At the PET-OMat-S (machine-learned potential) level, Hf4MoIr3 (I4/mmm) shows a shear modulus (Hill average) of 72.39 GPa, a Young's modulus (Hill average) of 193.6 GPa, an elastic constant C11 of 301.5 GPa, an elastic constant C12 of 144.6 GPa, an elastic constant C13 of 141.8 GPa and an elastic constant C33 of 322.5 GPa.
According to SevenNet-l3i5 (machine-learned potential), CoNiV2As4 (P-3m1) has a shear modulus (Hill average) of 48.63 GPa, a Young's modulus (Hill average) of 132.2 GPa, an elastic constant C11 of 176.4 GPa, an elastic constant C12 of 119.0 GPa, an elastic constant C13 of 149.3 GPa and an elastic constant C33 of 295.9 GPa.
According to r2SCAN+D3(BJ), C4 Cl3 Co1 O4 Pb1 (R3, no. 146) has a shear modulus (Hill average) of 4.16 GPa, a Young's modulus (Hill average) of 10.77 GPa, an elastic constant C11 of 14.11 GPa, an elastic constant C12 of 6.49 GPa and an elastic constant C13 of 4.00 GPa.
At the PET-OMAD-S (machine-learned potential) level, Ta3Mo5 (P4/mmm) shows a shear modulus (Hill average) of 80.48 GPa, a Young's modulus (Hill average) of 216.2 GPa, an elastic constant C11 of 378.2 GPa, an elastic constant C12 of 159.2 GPa, an elastic constant C13 of 157.1 GPa and an elastic constant C33 of 368.7 GPa.
According to MACE-MPA-0 (machine-learned potential), TiNiAl6 (C2) has a shear modulus (Hill average) of 48.56 GPa, a Young's modulus (Hill average) of 128.2 GPa, a highest zone-centre vibration of the computed cell of 345.8 cm⁻¹, an energy relative to the C2/m order with 50% unlike pairs of -16.81 meV/atom, a Poisson's ratio (Hill average) of 0.320 and a longitudinal speed of sound in a polycrystal of 6.973 km/s.
At the SevenNet-0 (machine-learned potential) level, Mg2GeSe4 (Fd-3m) shows a shear modulus (Hill average) of 17.21 GPa, a Young's modulus (Hill average) of 47.17 GPa, an elastic constant C11 of 78.49 GPa, an elastic constant C12 of 51.64 GPa, an elastic constant C44 of 20.33 GPa and a Poisson's ratio (Hill average) of 0.370.
At the PET-OMAD-S (machine-learned potential) level, Cd2GeSe4 (Ama2) shows a shear modulus (Hill average) of 9.42 GPa, a Young's modulus (Hill average) of 25.81 GPa, a highest zone-centre vibration of the computed cell of 270.7 cm⁻¹, an energy relative to the I-4 order of 95.18 meV/atom, a Poisson's ratio (Hill average) of 0.370 and a longitudinal speed of sound in a polycrystal of 2.903 km/s.
According to PET-MAD-S 1.6 (machine-learned potential), In3 Ir2 Rh1 Zr3 (P-62m, no. 189) has a shear modulus (Hill average) of 55.88 GPa, a Young's modulus (Hill average) of 148.1 GPa, an elastic constant C11 of 228.5 GPa, an elastic constant C12 of 130.0 GPa, an elastic constant C13 of 113.1 GPa and an elastic constant C33 of 149.6 GPa.
At the PET-OMat-S (machine-learned potential) level, Lu4 S4 Te3 (C2/m, no. 12) shows a shear modulus (Hill average) of 22.76 GPa, a Young's modulus (Hill average) of 59.92 GPa, a Poisson's ratio (Hill average) of 0.316, a longitudinal speed of sound in a polycrystal of 3.497 km/s, a transverse speed of sound in a polycrystal of 1.813 km/s and an elastic Debye temperature of 202.9 K.
At the SevenNet-l3i5 (machine-learned potential) level, Cu3 Hf1 Rh1 Ti1 (P4mm, no. 99) shows a shear modulus (Hill average) of 39.43 GPa, a Young's modulus (Hill average) of 108.0 GPa, an elastic constant C11 of 148.8 GPa, an elastic constant C12 of 132.3 GPa, an elastic constant C13 of 113.3 GPa and an elastic constant C33 of 244.3 GPa.
According to MACE-MPA-0 (machine-learned potential), Al2 Cu2 Fe1 Mn1 Ti2 (P-4m2, no. 115) has a shear modulus (Hill average) of 60.69 GPa, a Young's modulus (Hill average) of 156.6 GPa, an elastic constant C11 of 226.8 GPa, an elastic constant C12 of 51.43 GPa, an elastic constant C13 of 98.75 GPa and an elastic constant C33 of 167.4 GPa.
At the SevenNet-l3i5 (machine-learned potential) level, Li1 O6 Sc1 Ti2 (R3, no. 146) shows a shear modulus (Hill average) of 46.56 GPa, a Young's modulus (Hill average) of 124.4 GPa, an elastic constant C11 of 235.1 GPa, an elastic constant C12 of 102.8 GPa, an elastic constant C13 of 67.14 GPa and an elastic constant C33 of 204.5 GPa.
At the PET-OMat-S (machine-learned potential) level, Ag5 Lu4 Zr1 (P4/mmm, no. 123) shows a shear modulus (Hill average) of 26.51 GPa, a Young's modulus (Hill average) of 71.18 GPa, an elastic constant C11 of 96.52 GPa, an elastic constant C12 of 64.40 GPa, an elastic constant C13 of 64.72 GPa and an elastic constant C33 of 97.92 GPa.
According to PET-OMat-S+D3(BJ) (machine-learned potential), Ge1 Hf1 Mn1 Rh1 (F-43m, no. 216) has a shear modulus (Hill average) of 93.29 GPa, a Young's modulus (Hill average) of 242.6 GPa, an elastic constant C11 of 352.4 GPa, an elastic constant C12 of 127.4 GPa, an elastic constant C44 of 82.32 GPa and a Poisson's ratio (Hill average) of 0.300.
At the EAM (force field) level, Fe1 Ni4 Pd1 (C2/m, no. 12) shows a shear modulus (Hill average) of 59.06 GPa, a Young's modulus (Hill average) of 156.8 GPa, a Poisson's ratio (Hill average) of 0.328, a longitudinal speed of sound in a polycrystal of 4.968 km/s, a transverse speed of sound in a polycrystal of 2.516 km/s and an elastic Debye temperature of 369.1 K.
According to PET-MAD-S 1.6 (machine-learned potential), Al1 As1 In5 P7 (R3m, no. 160) has a shear modulus (Hill average) of 27.90 GPa, a Young's modulus (Hill average) of 73.24 GPa, an elastic constant C11 of 110.0 GPa, an elastic constant C12 of 54.00 GPa, an elastic constant C13 of 36.94 GPa and an elastic constant C33 of 110.9 GPa.